First-principles data

Calculations on H trapped at a vacancy of Os in OsAl (Pm-3m) (H next to 1 Os and 4 Al) with r2SCAN yield a Bader charge on H of -0.42 e and a H Bader volume of 5.6 Å^3. With LAK + Boltzmann transport with a constant mean free path, we obtain for antiperovskite La$_3$PbC (r2SCAN-optimized geometry) (remark: the same calculation in r2SCAN missed its lab check) a low-field Hall coefficient R$_0$ at T = 295 K of -8.44 ×10⁻¹⁰ m³/C. With r²SCAN on r²SCAN+rVV10 geometries, we obtain for a surface O atom (bonded to H and 2 Hf; 0.3 Å below the adsorbate-free surface's top heavy atom) beside intact adsorbed CO on hydroxylated monoclinic HfO2(-111), with 2.3 terminal OH and 2.3 bridging OH per nm² (coverage 0.76 per nm²) a ground-state q$_{Bader}$(O) of -1.32 e and a QTAIM charge of O in the presence of the core hole, including the hole's charge of -0.81 e. With LAK on r²SCAN geometries, we obtain for a Ga atom (bonded to 4 O; 3.81 Å from the defect) at an O vacancy (charge 0; the missing O was bonded to 3 Ga; nearest metals Ga at 1.5 Å, Ga at 1.6 Å, Ga at 2.3 Å, In at 3.1 Å and Ga at 3.4 Å) in amorphous indium gallium oxide with an atomic In:Ga ratio of 1:5 (remark: such values missed their lab check; a learned potential made the glass) a ⁷¹Ga C_Q of -21.7 MHz. With RPBE//rev-vdW-DF2, we obtain for AlH2(Me-amd) adsorbed on Al-terminated θ-CuAl2(001) (Me-amd: N,N'-dimethylacetamidinate) (remark: the same calculation in rev-vdW-DF2 missed its lab check) a chemisorption or physisorption energy (negative if bound) of -0.65 eV and an energy of formation from Al(s), CH$_4$(g), NH$_3$(g) and H$_2$(g) of 4.33 eV. With scalar-relativistic MP2, we obtain for an isolated pair of neutral C and Pb atoms (lowest electronic state found, relative to the separate atoms) (remark: not checked against measurements; lacks spin-orbit coupling, which matters here) a pair interaction energy at an interatomic distance of 1.4 Å of 6.219 eV, a pair interaction energy at an interatomic distance of 1.5 Å of 2.369 eV, a pair interaction energy at an interatomic distance of 1.6 Å of 0.044 eV, a pair interaction energy at an interatomic distance of 1.8 Å of -1.969 eV and a pair interaction energy at an interatomic distance of 2 Å of -2.251 eV. Calculations on the Si$_{Al}$–H$_{i}$ pair in alpha-Al$_2$O$_3$ (R$\bar{3}$c) (charge -1, spin 1/2, about C3 symmetry, nucleus: Al with 6 O at 1.84 to 1.98 Å, 3.2 Å from the atom with the most spin, mean of 3 alike) with HSE06 (remark: the sign means little, as η is near 1) yield a quadrupole coupling constant C$_Q$(²⁷Al) of 1.99 MHz and a η$_Q$ of 0.91. With r²SCAN+rVV10, we obtain for the previously adsorbate-free (110) face of rutile-structure TiO$_2$ in which 2 fluorine atoms take the place of each of 5.2 oxygen atoms per nm² (lateral cell area of 1.15 nm²) (remark: from a provisional projection; sensitive to the slab's thickness) a baseline mean ICOHP per surviving Ti–O back bond, prior to modification, surface Ti that goes on to bond 1 added F of -4.30 eV and a post-modification mean ICOHP of surviving back bonds to O at surface Ti bonded to 1 added F of -4.19 eV. With r²SCAN ΔSCF on r²SCAN+rVV10 geometries, we obtain for a Hf atom (in C6H16HfN2; bonded to 2 N, and to 3 O of the surface) of the adsorbed product of the step O-H* + O-Hf(NEtMe)3* → (O)2Hf(NEtMe)2* + HNEtMe (earlier: Hf(NEtMe)4 binds at O-H and loses NEtMe as HNEtMe) on hydroxylated hexagonal La$_2$O$_3$(0001) with a surface OH concentration of 10.0 × 10¹⁴ cm⁻² (adsorption density 0.83 nm⁻²) (remark: not checked against measurements; one of several forms of this termination; the surface is metastable, as it has a lower form; the product may have lower forms; a little less sure, as it converged slowly; less sure for a transition metal in a compound) a Hf 4f7/2 binding energy minus that of Hf coordinated to 4 N in gas-phase TEMAHf of -1.64 eV and a final-state (screening) part of the Hf 4f7/2 shift (relative to Hf bonded to 4 N in gaseous Hf(NEtMe)4) of -0.63 eV. Calculations on the step running along the [1$\bar{1}$0] direction on the (110) facet of Si2 W1 (C11b structure, unreconstructed, one layer high, from the vicinal (2 2 -1) surface with terraces 15.6 Å wide, third lowest-energy edge termination in PBEsol at midway chemical potentials, whose least coordinated atom is W with 5 neighbours, with 1 fewer Si atom per period than the crystal and its terraces would have) with PBEsol (remark: such dipoles came out smaller than the few measured ones) yield a step-induced dipole moment μ per edge repeat (μ > 0 lowers the work function) of 0.404 D. With ωB97X-D3(BJ), we obtain for gaseous SnMe3(NSi2H6)⁻ (doublet, anion of: (disilylamido)trimethyltin) (remark: the ion is at best metastable) a shortest Sn–C bond length (central atom to ligand) of 2.171 Å, a longest center-to-ligand Sn–C distance of 2.262 Å, a Sn–N distance of 2.350 Å, a C-Sn-C bond angle (min.) of 98 °, a max. bond angle C-Sn-C of 103 ° and a min ∠C-Sn-N of 92 °. Calculations on a V$_{Lu}$ center in cubic Al2 Lu1 (Fd$\bar{3}$m) with RPBE (remark: the same calculation in r2SCAN missed its lab check on diffusion in compounds) yield an effective defect formation energy in the stoichiometric compound at 300 °C of 1.71 eV. With r²SCAN+rVV10+SOC, we obtain for Ir on Pt's site beside a vacancy of S in free-standing monolayer 1T-PtS2 (remark: such values missed their lab check) a trap level E$_t$ − E$_v$ (+1/0) of 0.08 eV, a trap depth E$_c$ − E$_t$ (+1/0) of 1.93 eV, an ε(+1/0) vs. vacuum of -6.52 eV, a trap level E$_t$ − E$_v$ (0/-1) of 1.13 eV, a trap depth E$_c$ − E$_t$ (0/-1) of 0.88 eV and an ε(0/-1) vs. vacuum of -5.46 eV. With transition-state theory with Eckart tunneling on ωB97M-V//ωB97X-D3(BJ), we obtain for the gas-phase protolysis NbF5 + HI → NbF4I + HF (remark: this method missed its lab check on rates) a log10 P$_{rxn}$ (per collision, T = 100 °C, high-pressure limit) of -10.2, a log10 P$_{rxn}$ (per collision, T = 200 °C, high-pressure limit) of -8.8, a log10 P$_{rxn}$ (per collision, T = 300 °C, high-pressure limit) of -7.8 and a log10 P$_{rxn}$ (per collision, T = 400 °C, high-pressure limit) of -7.2. With HSE06+rVV10 on r²SCAN+rVV10 geometries, we obtain for single Ru atom on free-standing graphene with a C monovacancy (remark: the same calculation in r2SCAN+rVV10 missed its lab check) an E$_{bind}$ at the most favourable binding site, free-atom reference, positive when bound of 8.35 eV, a transition-state energy for penetration relative to the free atom of -4.14 eV, an energy of the lowest-energy site referenced to the adatom on the pristine sheet of -7.00 eV and a saddle-point energy for permeation through the sheet, relative to an adatom on the pristine sheet of -2.78 eV. With ωB97M-V//PBE0-D3(BJ), we obtain for the gas-phase reaction MoF4 + H2 → MoHF3 + HF (remark: not checked against measurements; oxidative addition wasn't searched) a ΔH‡ (298 K), one step, relative to separated reactants of 124.8 kJ mol⁻¹, a ΔG^‡ at 298 K, 1 bar for one step, referenced to isolated reactants of 157 kJ mol⁻¹, a ΔG^‡ at 500 K, 1 bar for one step, referenced to isolated reactants of 179 kJ mol⁻¹ and a ΔG^‡ at 700 K, 1 bar for one step, referenced to isolated reactants of 202 kJ mol⁻¹. With PBE0-D3(BJ), we obtain for the gas-phase reaction SiH2(NMe2)2 + HF → SiH2F(NMe2) + HNMe2 (remark: not checked against measurements; the barrier from the reactants' complex may be much higher) a ΔH‡ (298 K), one step, relative to separated reactants of -1.4 kJ mol⁻¹ and a S(TS) − ΣS(separated reactants) at 298 K and 1 bar, one step of -156 J/(mol K). Calculations on the aqueous conversion of [Ba(C2H3O2)(H2O)7]⁺ (distorted dodecahedral, singlet, ligand bound by 1 carboxyl O) to [Ba(C2H3O2)(H2O)8]⁺ (capped square antiprismatic, singlet, ligand bound by 1 carboxyl O) (balanced by liquid water; ligand, in any protonation state: acetate) with r²SCAN-D4/SMD//B3LYP-D4 with no outer waters (remark: not checked against measurements) yield a ΔG⦵ at 25 °C of 7.7 kJ mol⁻¹. With optB88-vdW//r²SCAN+rVV10, we obtain for the reaction Ru(EtCp)(dmpd) → Ru(EtCp)* + dmpd* (Ru(EtCp)(dmpd) = (2,4-dimethylpentadienyl)(ethylcyclopentadienyl)ruthenium) at a full inhibitor layer of trimethoxy(propyl)silane (bound by Si(nPr)(OMe)3 → SiC5H13O2* + CH3O*; 1.7 per nm²) on clean (100)-oriented TiN surface (lateral cell area: 1.78 nm²) (remark: not checked against measurements; a structure isn't fully relaxed; from a constrained structure, not a true saddle; its electronic state is in doubt) a barrier height measured from the adsorbed state of 5.11 eV. With vdW-DF2, we obtain for SiH$_2$I$_2$ adsorbed on Mo(110)-(2×1)-O with 0.5 ML O in threefold hollows (associative (non-dissociative) adsorption at 0.89 nm⁻²) (remark: not checked against measurements; at best metastable, as a reacted form is lower in r2SCAN+rVV10) an E$_{slab}$+ads − E$_{slab}$ − E$_{ads}$,free of -0.60 eV. Calculations on a Ga atom (bonded to 5 O; 2.33 Å from the defect) at interstitial H (charge -1; as a hydroxyl; nearest metals Ga at 2.3 Å, Ga at 2.6 Å, Ga at 2.7 Å, In at 2.8 Å and Ga at 3.1 Å) in amorphous In-Ga oxide (In:Ga = 1:2) with HSE06 on r²SCAN geometries (remark: such values missed their lab check; a learned potential made the glass; metals trap two of the electrons, and in HSE06 such forms are almost never as stable as charge +1; includes a lasting rearrangement of the glass) yield a ⁷¹Ga C_Q of 27.2 MHz. Calculations on the reaction Y* + 3 F* + 2 pyridine(g) → Y vacancy + YF3(py)2(g) (py = pyridine) at a top Y atom (originally bonded to 8 F) on YF$_3$(010) surface (lateral cell area of 1.66 nm²) with rev-vdW-DF2//r²SCAN+rVV10 (remark: not checked against measurements) yield an overall reaction energy, normalised to the number of atoms removed of 3.17 eV. With HSE06 on r²SCAN geometries, we obtain for an O atom (bonded to 2 In and 1 Zn; 3.45 Å from the defect) at an O vacancy holding one H (charge -1; as H on metal; the missing O was bonded to 2 In and 2 Zn; nearest metals In at 1.3 Å, In at 1.7 Å, In at 2.8 Å, Zn at 3.8 Å and Ga at 3.8 Å) in a-In–Ga–Zn–O with cation ratio In:Ga:Zn = 3:1:2 (remark: such values missed their lab check; a learned potential made the glass; metals trap two of the electrons, and in HSE06 such forms are almost never as stable as charge +1) an oxygen-17 quadrupolar coupling C_Q of 3.02 MHz. With PW6B95-D3(BJ)//ωB97X-D3(BJ), we obtain for the gas-phase ligand exchange Ir(CH2CHCHCH2)Cp + AlH3 → IrH(CH2CHCHCH2) + AlH2Cp (remark: not checked against measurements; one step's saddle wasn't found in DFT) a ΔH$_{TS}$ (298 K, singlet, step 1 of 2, vs. separated reactants) of 24.4 kJ mol⁻¹. Calculations on an As$_{N}$ center in β-Si$_3$N$_4$ (charge +1, spin 1/2, on the N site with 3 Si at a mean 1.73 Å, about C3h symmetry, nucleus: As with 3 Si at 2.18 Å, part of the defect and with the most spin) with r²SCAN on HSE06 geometries (remark: this charge is never the stable one; the isotropic part lacks core polarization; in a test radical the isotropic part was over 25% off the all-electron value) yield a ⁷⁵As isotropic hyperfine coupling constant a$_{iso}$ of 138 MHz and a b(⁷⁵As) (anisotropic hf term, A∥ = a + 2b) of 254 MHz. With rev-vdW-DF2, we obtain for the step NH(ad) + O(ad) → OH(ad) + N(ad) on the Ni termination of δ-Ni$_2$Si(100) in the b < a < c cell setting a length of the breaking N-H bond in the transition state of 1.48 Å, a TS H···O distance (bond formation) of 1.11 Å, an absolute value of the transition-state imaginary frequency, frozen slab of 377 cm^-1, a net charge on the adsorbate at the saddle point (Bader partitioning) of -2.26 e and a ΔE$_{ZPE}$‡ for the forward reaction of -0.10 eV. Calculations on H interstitial defect in a low-density amorphous InGaZnO$_4$ network (5.53 g cm⁻³) (charge: -1, H–In bonds: 1.84 Å and 2.30 Å, nearest O to H: 2.63 Å) with r2SCAN (remark: a learned potential made the glass; this method's wavenumbers just missed their lab check) yield a highest hydrogen mode frequency, harmonic of 1428 cm^-1 and a Bader charge of H of -0.46 e. Calculations on one Co atom on free-standing pristine hexagonal bilayer SiO2 (at the transition state for passing through) with r²SCAN+rVV10 yield an E$_{def}$ of the sheet of 0.05 eV. With ωB97M-V//ωB97X-D3(BJ), we obtain for the gas-phase dissociative ionization e⁻ + RuO2Cl2 → RuOCl2 + O⁺ + 2 e⁻ (remark: not checked against measurements; a ground state's spin is unsure) an E$_{th}$ (thermochemical, 0 K) of 17.17 eV. Calculations on a periodically ordered alloy containing 1 Al_Si per 16 Si lattice sites in Si (Fd$\bar{3}$m) (Si$_{15}$Al (F$\bar{4}$3m), uncharged cell, pure shear stress on (111) along [11$\bar{2}$], other stresses zero) with r2SCAN yield a shear-induced dilatation at 1.4% shear strain of 0.0 %, a shear-induced dilatation at 3.5% shear strain of 0.0 %, a shear-induced dilatation at 7% shear strain of -0.2 %, a shear-induced dilatation at 10.5% shear strain of -0.3 %, a shear-induced dilatation at 14% shear strain of -0.6 % and a shear-induced dilatation at 17.5% shear strain of -0.9 %. With r2SCAN, we obtain for Co at the Σ5 (210)[001] symmetric tilt grain boundary in fcc Ir (one solute atom per 0.83 nm²) (remark: only its sign was checked against measurements; the fracture surfaces are metastable) a free-surface minus interface segregation energy per solute atom (Rice-Wang, negative = embrittling), with the most stable site on either fracture surface of -0.62 eV and a work of separation with solute minus that without, per area (solute at the most stable site of either fracture surface) of -0.12 J/m^2. Calculations on tetrakis(dimethylamido)hafnium adsorbed on a full inhibitor layer of trichloro(propyl)silane (bound by Si(nPr)Cl3 → SiC3H7Cl* + 2 Cl*; 1.3 per nm²) on Ru (0001), bare (1.57 nm² supercell, gas pressure 10 Pa) with transition-state theory on optB88-vdW//r²SCAN+rVV10 (remark: not checked against measurements; the inhibitors move aside, over an unknown barrier; with estimated vibrations) yield a log10 of the fractional coverage of physisorbed or chemisorbed intact molecules in equilibrium with the gas at 250 °C, not counting reactions of -3.2.